- Li₇SbS₂ (space group #44): r2SCAN+rVV10 mean atomic volume 16.5 Å³ per atom
- Pt₂Zn₃Sn₂ (space group #194), spin polarization neglected: r²SCAN mean atomic volume 18.1 Å³ per atom
- Ta3Te5 (space group C2/m): r2SCAN+rVV10 mean atomic volume 26.5 Å³ per atom
- MnScN₂ (space group #12): r²SCAN mean atomic volume 10.6 Å³ per atom
- YIn3O6 (space group P1): r²SCAN mean atomic volume 13.6 Å³ per atom
- Na₂GaNb₂N₅ (space group #156): r²SCAN mean atomic volume 11.9 Å³ per atom
- V₂Te₃ (space group #12), spin polarization neglected: r2SCAN+rVV10 mean atomic volume 24.1 Å³ per atom
- GaSi₃N₅ (space group #6): r²SCAN mean atomic volume 10.6 Å³ per atom